When a tantalum atom occupying a hafnium lattice site in baddeleyite-type hafnium dioxide (charge -1, spin 1, about C1 symmetry, nucleus: Hf with 7 O at 2.04 to 2.26 Å, 3.39 Å from the atom with the most spin) is calculated with DFT-HSE06 (remark: hardly checked against measurements for such a metal; the isotropic part lacks core polarization), the ¹⁷⁷Hf isotropic hyperfine parameter a_iso is 6.11 MHz and the dipolar ¹⁷⁷Hf hyperfine coupling constant T (A∥ = a_iso + 2T) is -0.13 MHz. We ran r2SCAN+rVV10 on the reaction O-AlMeCl* + H2O → O-AlCl(OH)* + CH4 (co-reactant's ligand exchange; following O-H* + AlMe2Cl → O-AlMeCl* + CH4; the grafted Al is bonded to one O and two OH of the surface) on hydroxylated α-Al2O3(0001) surface (15.3 bridging OH nm⁻²) (1.37 nm² cell) (remark: not checked against measurements) and found that its E_ads before reaction (negative = bound) is -0.68 eV, its energy of the separated products relative to the separated reactants is -1.91 eV, its energy change from separated reactants to products still adsorbed on the surface is -2.10 eV and its ΔE_des of the gaseous product is 0.20 eV. When a Ga atom (bonded to 5 O at 1.81 to 2.09 Å) in amorphous In-Ga-Zn-O (In:Ga:Zn = 5:1:6) (defect-free, quenched sample 4) is calculated with LAK on r2SCAN geometries (remark: such values missed their lab check; a learned potential made the glass), the ⁷¹Ga quadrupole coupling constant (C_Q) is 10.6 MHz. We ran DFT-HSE06 on a missing gallium atom in zincblende gallium monophosphide (charge 0, spin 3/2, about Td symmetry, nucleus: Ga with 4 P at 2.36 to 2.38 Å, 2.36 Å from the atom with the most spin, mean of 12 alike) (remark: the isotropic part lacks core polarization) and found that its gallium-69 contact hyperfine constant is -10.7 MHz and its ⁶⁹Ga anisotropic hyperfine parameter b (A∥ = a + 2b) is 1.67 MHz.